Ge1 Te1 (space group Pm-3m) was studied in r2SCAN+D4, where its density equals 6.74 g/cm³ and its total DOS at the Fermi energy equals 0.67 per eV per atom. In the lab, Ge1 Te1 (R3m) shows a density of 6.14 g/cm³.